## gaseous CH3NHCHCH2
PBE0-D3(BJ) results
minimum C–H bond length: 1.080 Å
d_max(C-H): 1.10 Å
C-C distance: 1.34 Å
minimum C–N bond length: 1.370 Å
d_max(C-N): 1.44 Å
distance between bonded N and H atoms: 1.00 Å

## SiMe3(NHSiMe3) adsorbed on TiN(111), with a full layer of O in the places of the next N, and H on one O in three, coverage 0.62 per nm², intact
r2SCAN+rVV10 results
remark: an idealized termination
Bader charge on the adsorbate (net, positive for electron loss): 0.06 e
work function change upon adsorption: -0.07 eV

## Si0.5Ge0.5(100)-(2×1), one H on each dimer atom, with 1.6 H nm⁻² subsequently substituted by Br, reaction H(surface) + 1/2 Br2(g) → Br(surface) + 1/2 H2(g), 1.23 nm² cell
HSE06//r2SCAN+rVV10 results
remark: r2SCAN+rVV10 missed its lab check on metals; one random arrangement of the alloy
average reaction energy from zero to this coverage: -1.27 eV

## the gas-phase ion-pair formation e⁻ + SiMe(OMe)2 → SiMe(OMe)⁺ + OCH3⁻ + e⁻
PBE0-D3(BJ)//ωB97X-D3(BJ) results
remark: not checked against measurements
Eth (thermochemical, 0 K): 9.69 eV

## amorphous In-Ga-Zn-O (In:Ga:Zn = 3:1:2), O atom (bonded to 4 In; 3.90 Å from the defect) at an O vacancy (charge +2; the missing O was bonded to 2 In and 2 Zn; nearest metals Zn at 2.1 Å, In at 2.4 Å, In at 2.5 Å, Zn at 2.5 Å and In at 3.2 Å)
r²SCAN results
remark: such values missed their lab check; a learned potential made the glass
¹⁷O quadrupole coupling constant (C_Q): -3.11 MHz
quadrupolar asymmetry: 0.75

## In substituting for B in free-standing single-layer h-BN
r2SCAN+rVV10 results
remark: such values missed their lab check
acceptor ionization energy (0/-): 2.45 eV
Fermi-level position of the 0/-1 charge-state transition, with the vacuum level as zero: -3.59 eV

## dissociation of Rh(acac)3* into Rh(acac)2* and acac* on Rh(111) with 7.6 preadsorbed H atoms per nm², 1.57 nm² cell, acac: acetylacetonate
harmonic transition-state theory on RPBE//rev-vdW-DF2 results
remark: no saddle, and the path may rise further; may be too fast, as any rise to the separated fragments isn't counted; the reactant is unbound in this method, so this means little
log10 of the forward rate coefficient in s⁻¹ at 200 °C: 1.0
log10 of the forward rate coefficient in s⁻¹ at 300 °C: 3.2
log10 of the forward rate coefficient in s⁻¹ at 400 °C: 4.7

## hydroxylated monoclinic ZrO2(-111), with 4.5 bridging OH per nm², (cyclopentadienyl)tris(dimethylamido)hafnium adsorbed, 1.33 nm² cell, gas at 10 Pa
transition-state theory on r2SCAN+rVV10 results
remark: not checked against measurements; a lower, reacted state exists; includes a rearrangement of the surface
lg θeq for molecular adsorption at 250 °C, with no reactions considered: -7.1

## gas-phase dissociative ionization e⁻ + SnCp(OH) → SnCp + OH⁺ + 2 e⁻
CCSD(T)//ωB97X-D3(BJ) results
remark: not checked against measurements
Eth (thermochemical, 0 K): 17.01 eV

## one Zn atom on free-standing monolayer 1T-ZrS2 with one S vacancy in the upper face, where it lands from above
r2SCAN+rVV10 results
net atomic charge of Zn from Bader analysis: 0.10 e
shortest Zn–Zr interatomic distance: 3.07 Å

## the reaction Ta(NH3)Cl* → TaCl* + NH3* on N-terminated ε-TaN(10-11)
optB88-vdW//rev-vdW-DF2 results
remark: the same calculation in rev-vdW-DF2 missed its lab check
ETS − EIS, with the adsorbed reactant as initial state: 0.52 eV

## organosilicate glass (SiCOH) with CH3/Si = 1/3 (Si30C10O55H30 model), reaction Si-O + HF → Si-F + H-O of one molecule with one Si-O bond, at one 1.6 Å bond picked as typical, with the attacked Si bonded to 4 O, and the leaving O to 2 Si at an angle of 164° to the bond
transition-state theory on r2SCAN+rVV10 results
remark: not checked against measurements; the glass is a bond-switching model; may be several orders of magnitude too high; the highest of 2 saddles; a higher saddle may lie on the way; no tunnelling or back reaction
decadic logarithm of the rate coefficient in s⁻¹ for a molecule in the site neighbouring the bond at 25 °C: -10.7
decadic logarithm of the rate in s⁻¹, normalised per bond, with the dissolved molecules in equilibrium with 1 bar of gas at 25 °C: -10.8

## O vacancy at the 180° domain wall on (010) in polar orthorhombic (Pca2₁) HfO2, with the tetragonal pattern kept and the polar layers in register, charge +2, defect at (0.25, 0.25, 0.25) of the non-polar parent's cell, 4-fold O site, one defect per 53 Å² of wall, wall moving with oxygen staying in its cation tetrahedron
LDA on r2SCAN+rVV10 geometries results
remark: not checked against measurements
barrier to domain-wall motion in the defect-free reference, same wall area: 0.191 eV

## InGaZnO4 in the amorphous state, In atom (bonded to 5 O; to 6 O without the defect; 2.38 Å from the defect) at an O vacancy (charge 0; the missing O was bonded to 1 In, 1 Ga and 2 Zn; nearest metals Ga at 1.7 Å, Zn at 1.8 Å, Zn at 2.3 Å, In at 2.4 Å and Zn at 3.2 Å)
r²SCAN results
remark: not checked against measurements; a learned potential made the glass; with the core hole its sign may differ
initial-state In 1s core-level shift (CLS) from the mean In binding energy in the defect-free film: -0.10 eV
change in the atom's initial-state In 1s binding energy on introducing the defect: -0.04 eV

## post-reaction complex of the abstraction NbBr5 + SiCl3 → NbBr4 + SiBrCl3 in the gas phase, doublet
r2SCAN-D4//ωB97X-D3(BJ) results
remark: not checked against measurements
ΔH(298 K) relative to separated reactants: -116.7 kJ/mol

## isolated neutral Te–La diatomic system, lowest electronic state found, head-on collision, by centre-of-mass energy
scalar-relativistic ωB97M-V results
remark: not checked against measurements
minimum interatomic separation R_min in a collision at 1 eV: 2.131 Å
minimum interatomic separation R_min in a collision at 3 eV: 2.061 Å
minimum interatomic separation R_min in a collision at 10 eV: 1.898 Å
minimum interatomic separation R_min in a collision at 30 eV: 1.655 Å
minimum interatomic separation R_min in a collision at 100 eV: 1.322 Å
minimum interatomic separation R_min in a collision at 300 eV: 1.023 Å